Computed values

Formula & Space group & Case & Functional & Remark & Result \\
\hline
pristine copper (111) substrate & - & Cl atom (in Cl3MoO; bonded to Mo) of reacted MoOCl4 (split into Cl3MoO (on Cu) and Cl (on Cu)), coverage 1.14 per nm² & PBEsol ΔSCF on r²SCAN+rVV10 geometries & its lab check passed, but had no case like this; other products may be lower; a charge-transfer final state, so the main line may lie higher & Fermi-referenced Cl 2p3/2 XPS binding energy calibrated to a single measured peak 197.82 eV \\
α-quartz silica & - & carbon atom occupying a silicon lattice site, charge 0, C2 symmetry, local vibrational mode: the 2nd highest of 6, in a phonon gap & DFT-r2SCAN & - & fractional contribution of the defect's carbon atom to the kinetic energy of the mode 0.35; KE(O)/KE(mode) for O at 1.40 Å from defect C (higher ratio of 2 such atoms) 0.13; proportion of the vibrational mode's kinetic energy carried by an O neighbour 1.40 Å away from the C of the defect (lesser share of 2 such neighbours) 0.12; KE(O)/KE(mode) for O at 1.38 Å from defect C (higher ratio of 2 such atoms) 0.06; proportion of the vibrational mode's kinetic energy carried by an O neighbour 1.38 Å away from the C of the defect (lesser share of 2 such neighbours) 0.06; fraction of the mode's kinetic energy on a nearby O atom 0.03 \\
CaF2(111) & - & reaction Ca* + NH3(g) → Ca(NH3)* at a top Ca atom (originally bonded to 7 F), 1.52 nm² cell & HSE06-D3(BJ)//r²SCAN+rVV10 & not checked against measurements & reaction energy of the ligand uptake step -0.63 eV \\
ionization of the monoanion [NbOF2(OH)2(H2O)]⁻ to the dianion [NbOF2(OH)3]²⁻ and H⁺ in aqueous media & - & - & DLPNO-CCSD(T)/CBS//B3LYP-D4 plus ωB97M-V/SMD solvation with no outer waters and a literature proton hydration energy & the same calculation in ωB97M-V/SMD missed its lab check; the method's mean absolute error on like measurements is 4.4 log units & negative base-10 logarithm of the acid dissociation constant at 25 °C 13.7 \\
Pca2_1 Hf0.5Zr0.5O2(111) ferroelectric capacitor with Rh(111) electrodes under short-circuit boundary conditions & - & 6 cation planes thick, ordered alloy, fcc Rh strained to fit the film, abrupt single-domain model, polarization counted from cubic fluorite, polarized from bottom to top, with one O vacancy just above cation plane 5 from the bottom (by its place in the cubic fluorite), on a site that is fourfold in the bulk, one per 45 Å², neutral cell & PBEsol on r²SCAN+rVV10 geometries & not checked against measurements & formation energy of a vacancy with respect to O2 at 0 K, without correction 5.36 eV \\
non-crystalline In–Ga–Zn oxide with [In]:[Ga]:[Zn] = 4:2:3 & - & In atom (bonded to 5 O; 2.88 Å from the defect) at interstitial H (charge -1; as a hydroxyl; nearest metals In at 2.3 Å, In at 2.5 Å, Zn at 2.5 Å, In at 2.6 Å and In at 2.8 Å) & LAK on r²SCAN geometries & such values missed their lab check, which had only other elements; a learned potential made the glass; metals trap two of the electrons, and in HSE06 such forms are almost never as stable as charge +1 & ¹¹⁵In C_Q 125 MHz \\
gas-phase reaction TiCp(NMe2)3 + SiH4 → TiCpH(NMe2)2 + SiH3(NMe2) & - & - & transition-state theory on PBE0-D3(BJ) & not checked against measurements; a lower saddle may have been missed & log10 of the reaction frequency per molecule (s⁻¹) in 100 Pa of co-reactant at 200 °C -7.7; log10 of the reaction frequency per molecule (s⁻¹) in 100 Pa of co-reactant at 300 °C -6.1; log10 of the reaction frequency per molecule (s⁻¹) in 100 Pa of co-reactant at 400 °C -5.0 \\
F⁺ fragment ion production via e⁻ + FeF2 → FeF + F⁺ + 2e⁻ in the gas phase & - & - & r²SCAN-D4//ωB97X-D3(BJ) & not checked against measurements; a ground state's spin is unsure & thermodynamic threshold (T = 0 K) 23.27 eV \\
H-terminated Si(110) except at the reaction site & - & reaction SiH2Cl2(g) → SiH2Cl* + Cl* (dissociative adsorption) at two bonded surface atoms (bare Ge and bare Ge), 1.25 nm² cell & transition-state theory on RPBE//r²SCAN+rVV10 & r2SCAN+rVV10 missed its lab check on barriers & base-10 logarithm of the per-site rate (s⁻¹, per free site) of barrier crossing from the gas at 1 Torr and 400 °C -5.3; base-10 logarithm of the per-site rate (s⁻¹, per free site) of barrier crossing from the gas at 1 Torr and 600 °C -3.8; base-10 logarithm of the per-site rate (s⁻¹, per free site) of barrier crossing from the gas at 1 Torr and 800 °C -2.8; base-10 logarithm of the per-site rate (s⁻¹, per free site) of barrier crossing from the gas at 1 Torr and 1000 °C -2.1 \\
gas-phase reaction [ZnMe(SMe)]2 → 2 ZnMe(SMe) & - & - & a collision-limit estimate on ωB97M(2)//PBE0-D3(BJ) & not checked against measurements & maximum possible log10 k∞ at 200 °C, k∞ in s⁻¹ 7.5; maximum possible log10 k∞ at 300 °C, k∞ in s⁻¹ 9.5; maximum possible log10 k∞ at 400 °C, k∞ in s⁻¹ 11.0 \\
amorphous oxide of Ga and Zn in the atomic ratio 5:1 & - & Ga atom (bonded to 4 O; 3.63 Å from the defect) at interstitial H (charge +1; as a hydroxyl; nearest metals Ga at 2.5 Å, Zn at 2.6 Å, Ga at 2.8 Å, Ga at 3.4 Å and Zn at 3.5 Å) & DFT-r2SCAN & not checked against measurements; a learned potential made the glass; includes a lasting rearrangement of the glass; without the cell's charged background, about 0.2 eV higher per unit of positive charge; with the core hole its sign may differ & Ga 1s BE shift (initial state only) vs. mean Ga BE of the defect-free film -0.09 eV; initial-state ΔBE(Ga 1s) vs. the same atom without the defect -0.01 eV \\
bare Mo(110) & - & reaction C2H3O* + H2 → C2H4O + H* at a full inhibitor layer of acetic acid (bound by AcOH → C2H3O* + O* + ½ H2; 3.9 per nm²), 1.54 nm² cell, gas at 10 Pa & transition-state theory on r²SCAN+rVV10 & this method missed its lab check on layers' densities and losses; the loss may only thin the layer & log10 of the net turnover frequency in s⁻¹ at 150 °C, neglecting competing reactions -5.8; log10 of the net turnover frequency in s⁻¹ at 250 °C, neglecting competing reactions -3.3; log10 of the net turnover frequency in s⁻¹ at 350 °C, neglecting competing reactions -1.7; log10 of the net turnover frequency in s⁻¹ at 450 °C, neglecting competing reactions -0.6 \\
clean (110) surface of tungsten & - & Si2Cl6 adsorbed, 1.13 nm² cell & rev-vdW-DF2//r²SCAN+rVV10 & this method missed its lab check on desorption; a lower, reacted state exists & non-dissociative adsorption energy (negative if bound) -0.66 eV \\
MgO(100) surface without adsorbates & - & reaction HfCl4 → HfCl3* + Cl* (dissociative adsorption), 1.41 nm² cell & r²SCAN+rVV10 & - & zero-point correction to E_ads before reaction 0.02 eV \\
La5Pb3As & P63/mcm & r2SCAN structure & r²SCAN+SOC + Boltzmann transport with a constant mean free path & the same calculation in r2SCAN missed its lab check; its Fermi surface is small, so slight doping could change this greatly; the mean Hall coefficient's sign depends on the scattering that is assumed & normal Hall coefficient at 295 K (low field along a, negative for n-type conduction) -27.2 ×10⁻¹⁰ m³/C; 295 K low-field ordinary Hall coefficient (B along c, electrons negative, holes positive) -541 ×10⁻¹⁰ m³/C; orientationally averaged weak-field ordinary Hall coefficient at 295 K -198 ×10⁻¹⁰ m³/C \\
clean NiSi(010) (Pnma setting, b the shortest axis) & - & surface Si atom (bonded to 4 Ni and Si, and to N of the adsorbate; 0.2 Å above the adsorbate-free surface's top heavy atom) beside intact adsorbed NH2, coverage 0.89 per nm² & PBEsol ΔSCF on r²SCAN+rVV10 geometries & its lab check passed, but had no case like this; the thin slab distorts; the surface is metastable, as it has a lower form & Fermi-referenced Si 2p3/2 XPS binding energy calibrated to a single measured peak 99.79 eV; Si 2p3/2 binding energy shift relative to the substrate peak 0.02 eV \\